| Formula | Symmetry | Case | Method | E_surf [J/m^2] |
|---|---|---|---|---|
| CaTi3N | P4/mmm | (100) surface | r²SCAN | 0.81 |
| CuMg2Li2(11-20) | R-3m | - | r²SCAN | 0.85 |
| SnSc3B(100) | Pm-3m | - | r²SCAN | 1.42 |
| chalcopyrite MgSnAs2 | I-42d | (103) surface | r²SCAN | 0.73 |
| Cd4TeS3 | I-42m | (001) surface | r²SCAN+rVV10 | 0.62 |
| ZnBePtRh(331) | F-43m | - | r²SCAN | 2.17 |
| In2TeSe2(021) | Cc | - | r²SCAN+rVV10 | 0.53 |
| V5B6 | Cmmm | (131) surface | r²SCAN+rVV10 | 3.53 |